Within r²SCAN+rVV10, the band of the O-H stretch of weakly hydrogen-bonded OH bonded to Si (one mode per cell) at the reacting site before the step O-HfCl3* + H → O-HfCl2* + HCl (earlier: HfCl4 binds at O-H and loses Cl as HCl) on α-cristobalite SiO2(101) surface with 4.9 single silanol groups per nm² (1.6 nm² supercell) (remark: not checked against measurements) is found to have an integrated IR absorption intensity per cell, polarised along the surface normal of 77 km/mol.